Calculated properties

With r2SCAN, we obtain for the (11$\bar{2}$1) surface of hexagonal Sc$_{3}$Mg$_{3}$Pt$_{2}$ in No. 189 a surface energy per unit area of 1.1 J/m2. With r²SCAN+rVV10, we obtain for tetragonal V$_{8}$N in No. 136 a bulk modulus of 219 GPa. With HSE06+D3, we obtain for monoclinic Cu$_{2}$HgGeTe$_{2}$Se$_{2}$ in No. 5 a cell volume per atom of 25 A^3/atom. With r²SCAN+rVV10, we obtain for orthorhombic LaMg$_{3}$Ir in No. 62 a shear modulus μ of 24 GPa and an E-modulus of 62 GPa.